Calculated properties

compound  symmetry  case  functional  remark  dissolution energy neglecting zero-point vibrations [eV]
W  Pm-3n  C trapped at a vacancy, the lowest of the inequivalent W sites, C next to 6 W, including the vacancy's formation, C taken from diamond  RPBE on rescaled r²SCAN geometries  not checked against measurements  3.59